At the PBE0 level, hexagonal ZnS shows a calculated min. direct gap of 3.784 eV. In experiments on it, the band gap is 3.91 eV (2H, 2 K, gap at Gamma). At the PBEsol0 level, a 2D slab of SnS2 (+2% uniaxial strain along a shortest lattice vector) shows a valence band maximum below the vacuum level of 7.77 eV. At the GGA-PBEsol level, MgInAlO4 (R3m, #160) shows a lowest zone-centre optic mode frequency (negative when imaginary) of 121.5 cm-1. At the GGA-PBE level, TiMoAl6 (P4/mmm, #123) (+2% uniaxial strain along [001], other dimensions held) shows a ⟨d_NN⟩ of 2.697 Å, a minimum first-shell coordination distance d_min of Al of 2.697 Å and a maximum distance from Al to its first-shell neighbors of 2.892 Å. According to GGA-PBE, MgZnO2 (Pmc21) has an atomic volume of 12.3 Å^3/atom. According to PET-MAD-S 1.6 (machine-learned potential), TaNb2Si3C6 (P3m1, #156) has a G_H of 114.3 GPa, a Young's modulus (Voigt–Reuss–Hill average) of 289.5 GPa, an elastic stiffness coefficient c11 of 376.4 GPa, an elastic stiffness coefficient c12 of 106.1 GPa, an elastic stiffness coefficient c13 of 115.7 GPa and an elastic stiffness coefficient c33 of 439.5 GPa. At the GGA-PBE level, Cu2As2O7 (C2, #5) (-1% biaxial strain in the (100) plane) (remark: not the ground state) shows a maximum distance from As to its first-shell neighbors of 1.765 Å and a perpendicular strain ε_⊥ along the (100) normal of 0.650 %. At the mBJ level, Ca2TiZrO6 (P4/mmm, #123) shows an electron effective mass m* of 0.77 m₀. At the GGA-PBE level, HfTaNbC3 (P3m1, #156) shows an atomic volume of 11.6 Å^3/atom. According to r²SCAN, Ti2Co2GeSi (P-6, #174) (-1.5% uniaxial strain along [0001]) has a mean strain normal to the load axis of 0.504 %. According to HSE06@PBE, RbOH (Cmcm, #63) (+1.5% shear strain between [010] and [001]) has a calculated E_g of 4.90 eV. At the GGA-PBE level, V2STe2 (P3m1, #156) (-1.2% biaxial strain in the (0001) plane) shows an atomic volume of 21.9 Å^3/atom.